Calculated properties

SnNi$_{6}$Ca$_{2}$C in R$\bar{3}$m, rhombohedral, (0001) biaxial strain, ε = +1.2% / r2SCAN meta-GGA (remark: doubtful: the average over energy may be far from the value at the Fermi level itself, and can even change the other way) / density of states N(E) averaged over approximately E$_{F}$ ± 0.2 eV: 0.521 states/eV per atom
Cu3Ga in Fm-3m, on the lattice of Co3Ga / r2SCAN meta-GGA / density of states N(E) averaged over approximately E$_{F}$ ± 0.2 eV: 0.245 states/eV per atom / avg. Fermi velocity v$_{F}$: 12.54 10⁵ m/s / G$_{VRH}$: 44.49 GPa / Hill-averaged Young's modulus: 124.3 GPa / C$_{11}$: 207.6 GPa / C$_{12}$: 199.8 GPa
Zr3Ti3GaBi2 in P-62m, +1.6% biaxial strain in the (0001) plane / BLYP / density of states N(E) averaged over approximately E$_{F}$ ± 0.2 eV: 0.417 states/eV per atom
ScTa2Ga4 in I4/mmm, on the lattice of ScV2Ga4 / WC / density of states N(E) averaged over approximately E$_{F}$ ± 0.2 eV: 0.393 states/eV per atom
SnYGe in P6$_{3}$/mmc, hexagonal / DFT (PBEsol) (remark: doubtful) / density of states N(E) averaged over approximately E$_{F}$ ± 0.2 eV: 0.505 states/eV per atom
IrLa$_{4}$SeS$_{2}$ in P2/m, monoclinic / mTASK / density of states N(E) averaged over approximately E$_{F}$ ± 0.2 eV: 0.560 states/eV per atom
Mo$_{2}$PtSe$_{4}$Te$_{2}$ in P3m1, trigonal / rev-vdW-DF2 / density of states N(E) averaged over approximately E$_{F}$ ± 0.2 eV: 0.362 states/eV per atom
SrRhO3 in P63/mmc / TPSS / density of states N(E) averaged over approximately E$_{F}$ ± 0.2 eV: 0.461 states/eV per atom
Au$_{5}$Nb in Cmmm, orthorhombic, (001) biaxial strain, ε = +2% / DFT (PBEsol) / density of states N(E) averaged over approximately E$_{F}$ ± 0.2 eV: 0.835 states/eV per atom / E$_{strain}$: 3.670 meV atom⁻¹ / mean in-plane stress (negative in compression): 1.815 GPa
Cu$_{3}$Sr$_{2}$O$_{5}$ in Cmmm, orthorhombic, (010) biaxial strain, ε = +2% / DFT (PBEsol) / density of states N(E) averaged over approximately E$_{F}$ ± 0.2 eV: 0.321 states/eV per atom / E$_{strain}$: 5.034 meV atom⁻¹ / mean in-plane stress (negative in compression): 3.073 GPa
ordered Cd$_{0.5}$Zn$_{0.5}$Se in Amm2, orthorhombic / DFT-LDA / density of states N(E) averaged over approximately E$_{F}$ ± 0.2 eV: 0.153 states/eV per atom / avg. Fermi velocity v$_{F}$: 3.969 10⁵ m/s
TaPdNi2 in P4/mmm, on the lattice of TaFeNi2 / DFT-LDA / density of states N(E) averaged over approximately E$_{F}$ ± 0.2 eV: 1.522 states/eV per atom / avg. Fermi velocity v$_{F}$: 1.988 10⁵ m/s / largest local spin magnetic moment μ$_{spin}$: 0.000 μ_B
Pt$_{7}$Au$_{2}$ in P$\bar{3}$1m, trigonal, lattice fixed to that of Ru$_{2}$Pt$_{7}$ / r2SCAN+SOC / density of states N(E) averaged over approximately E$_{F}$ ± 0.2 eV: 1.110 states/eV per atom
GaAlPd$_{5}$Ca in I4mm, tetragonal / AM05 / density of states N(E) averaged over approximately E$_{F}$ ± 0.2 eV: 0.362 states/eV per atom
SnNi in C2/m, monoclinic / HSE06 hybrid DFT / density of states N(E) averaged over approximately E$_{F}$ ± 0.2 eV: 0.234 states/eV per atom
TiS2 in R-3m, at 1 GPa / BEEF-vdW / density of states N(E) averaged over approximately E$_{F}$ ± 0.2 eV: 0.116 states/eV per atom
ordered TaW$_{0.5}$Mo$_{0.5}$N$_{2}$ in P3m1, trigonal, pressure: 4 GPa / r2SCAN meta-GGA / density of states N(E) averaged over approximately E$_{F}$ ± 0.2 eV: 0.289 states/eV per atom
InCa in Pm$\bar{3}$m, cubic / rSCAN / density of states N(E) averaged over approximately E$_{F}$ ± 0.2 eV: 0.449 states/eV per atom / avg. Fermi velocity v$_{F}$: 9.584 10⁵ m/s
SnAg$_{4}$ in R$\bar{3}$m, rhombohedral / DFT-LDA / density of states N(E) averaged over approximately E$_{F}$ ± 0.2 eV: 0.258 states/eV per atom
SnAl$_{2}$BaO$_{6}$ in P4/mmm, tetragonal, pressure: 8 GPa / r2SCAN meta-GGA / density of states N(E) averaged over approximately E$_{F}$ ± 0.2 eV: 0.096 states/eV per atom
TiMn4Al in F-43m / SG4 / density of states N(E) averaged over approximately E$_{F}$ ± 0.2 eV: 1.299 states/eV per atom
GaPtCr in P3m1, trigonal / HSE06 hybrid DFT / density of states N(E) averaged over approximately E$_{F}$ ± 0.2 eV: 0.202 states/eV per atom / spin polarization near the Fermi level: 44.63 % / largest local spin magnetic moment μ$_{spin}$: 3.891 μ_B
Al$_{2}$InC in P6$_{3}$/mmc, hexagonal, pressure: 2 GPa / DFT (PBEsol) / density of states N(E) averaged over approximately E$_{F}$ ± 0.2 eV: 0.133 states/eV per atom
Pt$_{6}$CoW in Fmmm, orthorhombic, lattice fixed to that of WCoNi$_{6}$ / HSE06 hybrid DFT / density of states N(E) averaged over approximately E$_{F}$ ± 0.2 eV: 0.502 states/eV per atom